CCSD(T)//PBE0-D3(BJ) gives the gas-phase reaction SeMe(SH) → SeMe + SH (remark: not checked against measurements) a bond dissociation enthalpy, ΔH_298 of 232.6 kJ mol⁻¹.

a collision-limit estimate on PBE0-D3(BJ) gives the gas-phase reaction [Sn(NEtMe)2]2 → 2 Sn(NEtMe)2 (remark: not checked against measurements) an upper-limit estimate of log10(k_∞ / s⁻¹) at T = 200 °C of 6.7, an upper-limit estimate of log10(k_∞ / s⁻¹) at T = 300 °C of 9.0 and an upper-limit estimate of log10(k_∞ / s⁻¹) at T = 400 °C of 10.6.

r2SCAN+rVV10 predicts that the etch step Cl2(g) → Cl (on 1 O) + Cl (on 1 Ti) (Cl2 breaking its Cl-Cl bond) on clean TiO2(110) (rutile) (1.15 nm² surface cell) (remark: sensitive to the slab's thickness) has a Cl-Cl interatomic distance at the saddle point, a bond the reaction breaks of 2.26 angstrom and a lower bound on the imaginary frequency of the transition state of 132 cm-1.

GGA-PBEsol gives In hopping between interstitial positions in zircon-type HfSiO4 (path: the lowest for long-range travel along one line, charge +3) (remark: a rival form or path lies close; not checked against measurements) a lowest principal value of the migration dipole tensor, P_saddle − ⟨P_ground⟩ with the ground state averaged over its orientations (positive when it dilates the lattice) of -18.9 eV, a middle principal value of the elastic dipole difference between the transition state and the orientational average of the ground state, positive for expansion of 4.7 eV and a largest eigenvalue of ΔP_ij = P_ij(saddle) − ⟨P_ij(ground state)⟩ averaged over orientations (positive for lattice expansion) of 6.1 eV.